DFT results

Crystal, System, Method, Remark, Initial-state O 1s core-level shift (CLS) from the mean O binding energy in the defect-free film [eV], Initial-state chemical shift of the O 1s XPS binding energy from the same atom's defect-free value [eV]
InGaZnO4 with an amorphous structure, "O atom (bonded to 2 In, 1 Ga and 1 Zn; 3.22 Å from the defect) at an O vacancy holding two H (charge +2; as one H on metal and a hydroxyl; the missing O was bonded to 3 In and 1 Zn; nearest metals In at 1.8 Å, Zn at 2.0 Å, In at 2.4 Å, In at 2.6 Å and Ga at 3.5 Å)", DFT-r2SCAN, "not checked against measurements; a learned potential made the glass; includes a lasting rearrangement of the glass; without the cell's charged background, about 0.2 eV higher per unit of positive charge; with the core hole its sign may differ", 0.17, 0.10